Li8Pb3 [C2/m], Cd substituting for Pb (14-fold site), 1 in 9 | r2SCAN+SOC (remark: doubtful: it includes the strain energy of another functional's geometry) | substitutional energy: 0.69 eV
FeWO4Cl [P4/nmm], 2D sheet, 1 ML | r2SCAN+rVV10 (remark: not the ground state) | avg. NN distance rNN: 1.853 angstrom | separation of the outermost nuclei along the surface normal: 7.471 angstrom | cell length a: 6.673 angstrom
PdAgO2 [C2/m], neutral palladium vacancy (V_Pd) (4-fold site), calculated in a cell of 24 atoms | r²SCAN (remark: doubtful: the moment doesn't fit the electron count, so bands are partly filled on this k-mesh) | net μ_spin per cell: 1.518 Bohr magnetons | maximum site-projected spin moment: 0.237 Bohr magnetons
Mo3GeSi5 [Imm2], (010) face, 9.6 Å thin film | r²SCAN | work function φ: 4.73 eV
InSb3S6 [Cmc21] | DFT-LDA (remark: doubtful: it includes the strain energy of another functional's geometry) | ΔHf: -0.33 eV per atom
Cs2CuAuCl2Br4 [I4/mmm], (100) face, 7.5 Å thin film | r²SCAN | electron affinity (EA): 5.05 eV
TaTcIrAl [F-43m], (110) face, 13.1 Å thin film | HSE12s | computed band-gap energy: 0.00 eV
Li5NBr2 [Immm], Cl substituting for Br, 1 in 8 | B1WC | computed widest DOS gap near the Fermi level EF: 3.252 eV | computed E_LUMO − E_HOMO: 3.252 eV
Ir2Cu3Al5 [C2/m], neutral aluminum vacancy (V_Al) (next to 5 Al, 4 Cu and 2 Ir), calculated in a cell of 30 atoms | r²SCAN | average outward movement of the atoms coordinating the defect site: -0.009 angstrom | greatest distance moved by any host atom: 0.111 angstrom
Ag2Al [P4/nmm], (100) face, 7.1 Å thin film | WC (remark: doubtful: it includes the strain energy of another functional's geometry) | surface energy per unit area: 1.11 J/m^2
YbCuPbSe3 [Cmcm], neutral lead-on-ytterbium antisite (Pb_Yb), 36-atom supercell, referenced to the pure elements | GGA-PBEsol | formation energy E_f: 3.70 eV
B19 TiPd [Pmma], Zr substituting for Ti, 1 in 16 | SG4 | DOS within ~0.4 eV of EF: 1.170 states/eV per atom
Hf2ZrNi [P4/mmm] | GGA-PBEsol | DOS within ~0.4 eV of EF: 0.898 states/eV per atom
CeMo2CSi2 [P4/mmm], neutral Ce vacancy, 24-atom cell | rVV10 | DOS within ~0.4 eV of EF: 0.924 states/eV per atom
Au7Zn [Fm-3m], indium atom occupying a zinc lattice site (In_Zn), on 1 of 4 sublattice sites | r2SCAN+rVV10 | substitutional energy: -0.13 eV
CaGa2Al [Pnma], (001) face, 16.7 Å thin film | GGA-PBEsol | computed band-gap energy: 0.00 eV
Sr2CaP4 [Fdd2], (010) face, 12.8 Å thin film | GGA-PBEsol | surface energy per unit area: 0.58 J/m^2
LuAgSn [P31m], Sb substituting for Sn (next to 3 Ag and 6 Lu), 1 in 9 | GGA-PBEsol | DOS within ~0.4 eV of EF: 0.261 states/eV per atom
AlCu, (010) surface slab, thickness: approx. 8 Å, indexing: ordered cell, substitution: Ti for outermost Al | GGA-PBEsol | work function φ: 4.53 eV
MnHfSb2 [P-3m1] | r²SCAN (remark: doubtful: it includes the strain energy of another functional's geometry) | ΔHf: -0.39 eV per atom
AgGaSn2 [P4/mmm] | PBEsol+SOC | DOS within ~0.4 eV of EF: 0.387 states/eV per atom
Ga5As4Sb [I-4m2], (100) face, 6.1 Å thin film | r²SCAN | electron affinity (EA): 4.70 eV
PdF4 [Fdd2] | GGA-PBEsol | computed band-gap energy: 0.83 eV
CrP4, (001) surface slab, ~11 Å thick, outermost P replaced by As | r²SCAN (remark: doubtful) | computed band-gap energy: 0.00 eV
VW5N6 [P-6m2], neutral tungsten vacancy (Vac_W) (site 3 of 3), 48-atom supercell, referenced to the pure elements | HSE (remark: doubtful: it includes the strain energy of another functional's geometry) | formation energy E_f: -1.55 eV
MgB2C2 [Pnnm], (001) surface, 9.7 Å film | r2SCAN+D3(BJ) | surface energy per unit area: 2.91 J/m^2
Fr2NaTlCl6 [Fm-3m] | r2SCANh (remark: doubtful) | computed widest DOS gap near the Fermi level EF: 3.075 eV
ScOI [C2/m], 2D sheet, 1 ML | vdW-DF3-opt2 | electron affinity (EA): 3.94 eV
PtTa2S2Se4 [C2/m], 2D sheet, 2-layer-thick film | r2SCAN-L | DOS within ~0.2 eV of EF: 0.149 states/eV per atom
BaRhIrSn2 [P4/nmm], (100) surface, 6.9 Å film | GGA-PBEsol | work function φ: 3.64 eV
Sc3HfC2S2 [P3m1], (11-20) face, 8.5 Å thin film | r²SCAN | work function φ: 3.32 eV
Sr2CeO4 [Pbam], (100) surface, 15.2 Å film | HSE | computed lowest direct band-gap energy E_dir: 3.427 eV